We ran HISS on the (100) CdSnWO6 surface (#102) (thickness t = 9.7 Å) and found that its electron affinity is 4.8 eV. When CoSn4 (P4/nbm) is calculated with HSE06 hybrid DFT, the computed bandgap energy is 0.0 eV. When the (11-20) ordered Zr0.5Ti0.5C surface (#166) (thickness t = 6.4 Å) is calculated with DFT (PBEsol), the E_surf is 3.4 J/m2. We ran DFT-LDA on a (100)-oriented film of Ag5Al3 (~9 Å slab cut parallel to {103} of the tetragonal parent structure, with Cu occupying the outermost Ag sites) and found that its E_vac − E_F is 4.5 eV. We ran DFT (PBEsol) on Sc2GeTe (#194) and found that its computed bandgap energy is 0.0 eV. When a (010) film of TaWSi (about 9 Å thick ({100} on the underlying tetragonal axes), with Mo for the outermost Ta) is calculated with DFT-LDA, the E_vac − E_F is 4.4 eV. When a phosphorus-for-carbon substitution (next to 3 Hf and 3 Nb) in HfTaNb2C4 (#160) (1 out of 16) is calculated with r2SCAN meta-GGA, the average DOS within approximately ±0.4 eV of the Fermi level is 0.269 states/eV per atom. We ran r2SCAN meta-GGA on MoIr2Co (Cmcm) (remark: doubtful: a missing or small moment may come from starting with too little spin, or none) and found that its average DOS within approximately ±0.4 eV of the Fermi level is 0.815 states/eV per atom. We ran DFT-LDA on an indium-for-antimony substitution (site 2 of 3) in GeSb3Se6 (#1) (1 out of 9) (remark: doubtful: it includes the strain energy of another functional's geometry) and found that its substitution energy is -1.3 eV. When Y2PdGa (Fm-3m) is calculated with r2SCAN meta-GGA, the average DOS within approximately ±0.2 eV of the Fermi level is 0.612 states/eV per atom and the average Fermi velocity is 4.868 10⁵ m/s. When NbRhP (Pnma) is calculated with HSEsol, the average DOS within approximately ±0.4 eV of the Fermi level is 0.450 states/eV per atom. When the (100) zirconium monosulfide surface (#129) (thickness t = 8.9 Å) is calculated with HSE03 (remark: doubtful: it includes the strain energy of another functional's geometry), the E_surf is 1.3 J/m2. We ran HSE06+D3(BJ) on a neutral sulfur-on-hafnium antisite in HfZrS3Te (#164) (36-atom cell, chemical potentials of the pure elements) (remark: doubtful: it includes the strain energy of another functional's geometry) and found that its E_f is 7.2 eV. When a neutral gold-on-ruthenium antisite in La5Ru2Au (#69) (32-atom cell, chemical potentials of the pure elements) is calculated with DFT (PBEsol), the E_f is -0.7 eV. When the (110) Cs2AgIrCl6 surface (#225) (thickness t = 14.2 Å) is calculated with optB88-vdW, the valence band maximum below the vacuum level is 5.5 eV. When an isolated sheet of ZrSnS4 (#12) (2 ML) is calculated with rVV10, the directional harmonic mean hole mass ⟨1/m_h*⟩⁻¹ is 0.395 mₑ. When the (100) TiNiSi2 surface (#129) (thickness t = 10.7 Å) is calculated with r2SCAN+rVV10, the E_vac − E_F is 4.6 eV. We ran HSE06 hybrid DFT on a neutral vacancy on the zinc sublattice in Ti3ZnC2 MAX phase (48-atom cell, chemical potentials of the pure elements) (remark: doubtful: it includes the strain energy of another functional's geometry) and found that its E_f is 2.0 eV. We ran HSE06 hybrid DFT on an aluminum-for-germanium substitution (next to 4 Ir and 5 Ni) in IrNi3Ge2 (#26) (1 out of 8) and found that its substitution energy is -0.7 eV. We ran rev-vdW-DF2 on a neutral Y vacancy in Mg3Y3Au2Ga (P-62m) (27-atom cell) and found that its average DOS within approximately ±0.4 eV of the Fermi level is 0.665 states/eV per atom. In the lab, undoped SrSnO3 (orthorhombic perovskite, Pnma) shows a band gap of 4.27 eV (indirect). We ran DFT (PBEsol) on a rhenium-for-strontium substitution in strontium stannate (#74) (1 out of 8) (remark: doubtful: the moment doesn't fit the electron count, so bands are partly filled on this k-mesh) and found that its computed maximum bandgap in the neighbourhood of the Fermi energy is 1.031 eV and its computed gap between the highest occupied and lowest unoccupied levels is 0.000 eV. When the (110) PtAu4Ag4 surface (#139) (thickness t = 12.1 Å) is calculated with r2SCAN+D3(BJ)-ATM, the average DOS within approximately ±0.2 eV of the Fermi level is 0.227 states/eV per atom. When the (11-20) ordered Sn0.25Ge0.75 surface (#148) (thickness t = 5.2 Å) is calculated with r2SCAN+SOC (remark: doubtful: it includes the strain energy of another functional's geometry), the E_surf is 0.6 J/m2. We ran DFT (PBEsol) on the (110) Mg2Sc2MnS6 surface (#12) (thickness t = 10.4 Å) and found that its magnetization M is 0.5 μB per atom.